Simulation summary

CCCHO/Ir(100) adsorption system
functional: rev-vdW-DF2
nearest surface Ir distance from adsorbate C: 2.01 angstrom
nearest surface Ir distance from adsorbate O: 2.15 angstrom
longest intra-adsorbate C-C bond length: 1.44 angstrom
d(C–H) in the adsorbate: 1.10 angstrom
d(C–O) in the adsorbate: 1.38 angstrom